| formula | symmetry | case | theory | remark | result |
|---|---|---|---|---|---|
| La5SbBi4 | I4/m | - | r2SCAN | - | mean density of states in a window of roughly ±0.2 eV centred on E$_F$ 0.074 states/eV per atom |
| WTaGe | P$\bar{6}$2m | - | PBEsol | - | mean density of states in a window of roughly ±0.2 eV centred on E$_F$ 0.339 states/eV per atom |
| RuK$_2$Cl$_6$ | P$\bar{3}$m1 | - | LDA | - | mean density of states in a window of roughly ±0.2 eV centred on E$_F$ 0.571 states/eV per atom; spin polarization near E$_F$ -97.69 %; largest on-site spin moment 1.187 μ_B |
| Ir$_7$Ru | Fm$\bar{3}$m | - | HSEsol | - | mean density of states in a window of roughly ±0.2 eV centred on E$_F$ 0.685 states/eV per atom |
| KBiNb2O6 | I-42m | - | LDA | - | mean density of states in a window of roughly ±0.2 eV centred on E$_F$ 0.335 states/eV per atom |
| U$_2$KTe$_6$ | Immm | +0.75% uniaxial strain along [001] | r2SCAN | - | mean density of states in a window of roughly ±0.2 eV centred on E$_F$ 0.403 states/eV per atom; spin polarization near E$_F$ 75.94 %; largest on-site spin moment 2.331 μ_B; ΔE vs. the undeformed cell 0.133 meV per atom; uniaxial stress (tension positive) 0.216 GPa |
| Sn$_4$Pt | Ccce | -0.5% uniaxial strain along [100] | MS-PBEl | - | mean density of states in a window of roughly ±0.2 eV centred on E$_F$ 0.318 states/eV per atom |
| Cu$_2$RuV | P4/mmm | - | r²SCAN+SOC | - | mean density of states in a window of roughly ±0.2 eV centred on E$_F$ 0.419 states/eV per atom; largest on-site spin moment 1.144 μ_B; maximum absolute site-resolved orbital moment m$_{orb}$ 0.021 μ_B |
| MoTa$_7$ | R$\bar{3}$m | +3.6% uniaxial strain along [1-100] | PBEsol | - | mean density of states in a window of roughly ±0.2 eV centred on E$_F$ 1.196 states/eV per atom; ΔE vs. the undeformed cell 12.47 meV per atom; uniaxial stress (tension positive) 6.388 GPa |
| HfSnS3Te | P3m1 | - | HSE06 | - | mean density of states in a window of roughly ±0.2 eV centred on E$_F$ 0.140 states/eV per atom |
| GaPt$_2$ | P6$_3$/mmc | on the lattice of Pt2Al | PBEsol | - | mean density of states in a window of roughly ±0.2 eV centred on E$_F$ 0.329 states/eV per atom |
| Nb$_4$CN$_3$ | Cmmm | - | HSE06 | - | mean density of states in a window of roughly ±0.2 eV centred on E$_F$ 0.288 states/eV per atom |
| CrB-type ScSi | Cmcm | at 2 GPa | vdW-DF | - | mean density of states in a window of roughly ±0.2 eV centred on E$_F$ 0.537 states/eV per atom; ⟨v$_F$⟩ 4.128 10⁵ m/s |
| NiCoFe$_2$ | P4/mmm | -1.5% biaxial strain in the (110) plane | PBEsol | - | mean density of states in a window of roughly ±0.2 eV centred on E$_F$ 1.146 states/eV per atom; ⟨v$_F$⟩ 2.426 10⁵ m/s; spin polarization near E$_F$ -74.61 %; largest on-site spin moment 2.634 μ_B; mean in-plane stress (negative in compression) -6.670 GPa |
| Zr$_2$NbSiC$_4$ | P3m1 | on the lattice of NbTi2SiC4 | HSE06 | - | mean density of states in a window of roughly ±0.2 eV centred on E$_F$ 0.272 states/eV per atom |
| PtTiTe$_4$ | P2/m | - | LDA | - | mean density of states in a window of roughly ±0.2 eV centred on E$_F$ 0.652 states/eV per atom |
| Au | - | +2.4% uniaxial strain along [110] | LDA | - | mean density of states in a window of roughly ±0.2 eV centred on E$_F$ 0.282 states/eV per atom; ⟨v$_F$⟩ 13.48 10⁵ m/s |
| TiNaS$_2$ | P$\bar{3}$m1 | at 5 GPa | HSE06 | - | mean density of states in a window of roughly ±0.2 eV centred on E$_F$ 0.440 states/eV per atom; ⟨v$_F$⟩ 4.333 10⁵ m/s |
| NbZr$_2$Sb | Ama2 | - | v2-sregTM | - | mean density of states in a window of roughly ±0.2 eV centred on E$_F$ 1.305 states/eV per atom |
| TaPtBr$_6$ | C2/m | - | LDA | - | mean density of states in a window of roughly ±0.2 eV centred on E$_F$ 0.430 states/eV per atom |
| CoTa | P4/nmm | - | BLYP | - | mean density of states in a window of roughly ±0.2 eV centred on E$_F$ 1.286 states/eV per atom; ⟨v$_F$⟩ 2.309 10⁵ m/s; spin polarization near E$_F$ -47.86 %; largest on-site spin moment 0.554 μ_B |
| Ga$_4$Hg$_3$PdBa$_2$ | P$\bar{4}$m2 | - | HSE06 | - | mean density of states in a window of roughly ±0.2 eV centred on E$_F$ 0.352 states/eV per atom |
| Ga$_2$Cu$_3$Ni$_3$ | Pmmm | - | BEEF-vdW | doubtful | mean density of states in a window of roughly ±0.2 eV centred on E$_F$ 0.386 states/eV per atom |
| Ir$_2$SrBaO$_6$ | P3m1 | - | LDA | - | mean density of states in a window of roughly ±0.2 eV centred on E$_F$ 0.510 states/eV per atom |
| CoTa$_2$ | I4/mcm | - | PBEsol | - | mean density of states in a window of roughly ±0.2 eV centred on E$_F$ 0.830 states/eV per atom; modulus of rigidity (Hill average) 84.80 GPa; VRH Young's modulus 227.6 GPa; elastic modulus C$_{11}$ 369.9 GPa; elastic modulus C$_{12}$ 194.6 GPa; elastic modulus C$_{13}$ 158.7 GPa |
| Cu$_2$Rh$_4$HfSi | P4/mmm | - | r2SCAN | - | mean density of states in a window of roughly ±0.2 eV centred on E$_F$ 0.517 states/eV per atom; modulus of rigidity (Hill average) 78.24 GPa; VRH Young's modulus 210.1 GPa; elastic modulus C$_{11}$ 327.0 GPa; elastic modulus C$_{12}$ 135.7 GPa; elastic modulus C$_{13}$ 203.3 GPa |
| Cu$_3$Ni$_2$Ru | Pm | -1% biaxial strain in the (010) plane | HSEsol | - | mean density of states in a window of roughly ±0.2 eV centred on E$_F$ 0.464 states/eV per atom |
| 3R-NbS2 | R3m | - | TASK | doubtful: the average over energy may be far from the value at the Fermi level itself, and can even change the other way | mean density of states in a window of roughly ±0.2 eV centred on E$_F$ 0.895 states/eV per atom |
| Ag$_6$Au$_2$As | Immm | - | r2SCAN | - | mean density of states in a window of roughly ±0.2 eV centred on E$_F$ 0.284 states/eV per atom; modulus of rigidity (Hill average) 24.12 GPa; VRH Young's modulus 67.41 GPa; polycrystalline Poisson's ratio ν (Hill average) 0.397; longitudinal acoustic velocity (polycrystalline average) 3.471 km s⁻¹; transverse sound velocity v$_t$ of the polycrystalline aggregate 1.433 km s⁻¹ |
| Zn$_4$HgAs$_3$ | R$\bar{3}$m | on the lattice of NaZn4As3 | SCAN+rVV10 | - | mean density of states in a window of roughly ±0.2 eV centred on E$_F$ 0.259 states/eV per atom |
| TiCoNiZn | F-43m | - | r²SCAN+SOC | - | mean density of states in a window of roughly ±0.2 eV centred on E$_F$ 0.842 states/eV per atom |
| Fe5Pt4Co | P4/mmm | - | LDA | - | mean density of states in a window of roughly ±0.2 eV centred on E$_F$ 0.877 states/eV per atom; spin polarization near E$_F$ -47.65 %; largest on-site spin moment 2.836 μ_B |